Simulation summary

1. aqueous [Ni(C4H5NO4)(H2O)3], octahedral, triplet, ligand bound by 1 amine N and 2 carboxyl O; ligand, in any protonation state: L-aspartate: B3LYP-D4/C-PCM with no outer waters highest vibrational wavenumber in the harmonic approximation 3829 cm⁻¹
2. aqueous [La(NO$_{3}$)(H$_{2}$O)$_{7}$]²⁺ ion, square antiprismatic, singlet, ligand bound by 1 O; ligand, in any protonation state: nitrate: B3LYP-D4/C-PCM with no outer waters highest vibrational wavenumber in the harmonic approximation 3839 cm⁻¹
3. [NbO(NH$_{3}$)(OH)$_{3}$(H$_{2}$O)] dissolved in water, distorted octahedral, singlet: B3LYP-D4/C-PCM with no outer waters highest vibrational wavenumber in the harmonic approximation 3840 cm⁻¹
4. [MoO$_{2}$(C$_{6}$H$_{5}$O$_{2}$)$_{2}$] dissolved in water, distorted octahedral, singlet, ligand bound by 2 phenolic O and 2 phenolic OH, protonated at coordinated phenolic O ×2; ligand, in any protonation state: catecholate: B3LYP-D4/C-PCM with no outer waters highest vibrational wavenumber in the harmonic approximation 3747 cm⁻¹
5. aqueous [VF(OH)(H2O)4]⁺, octahedral, triplet: B3LYP-D4/C-PCM with no outer waters highest vibrational wavenumber in the harmonic approximation 3820 cm⁻¹
6. [In(C$_{6}$H$_{6}$O$_{7}$)(H$_{2}$O)$_{4}$]+ (solvent: water), pentagonal bipyramidal, singlet, ligand bound by 1 alcohol OH and 2 carboxyl O, protonated at carboxyl O and coordinated alcohol O; ligand, in any protonation state: citrate: B3LYP-D4/C-PCM with no outer waters highest vibrational wavenumber in the harmonic approximation 3814 cm⁻¹
7. monoanion [MnF$_{4}$(H$_{2}$O)$_{2}$]⁻ in water solution, octahedral, quintet: B3LYP-D4/C-PCM with no outer waters highest vibrational wavenumber in the harmonic approximation 3835 cm⁻¹
8. Fe(NH$_{2}$OH)$_{2}$(H$_{2}$O)$_{4}$³⁺ (aq), octahedral, sextet, ligand bound by 2 O on N, protonated at amine N ×2; ligand, in any protonation state: hydroxylamine: B3LYP-D4/C-PCM with no outer waters highest vibrational wavenumber in the harmonic approximation 3808 cm⁻¹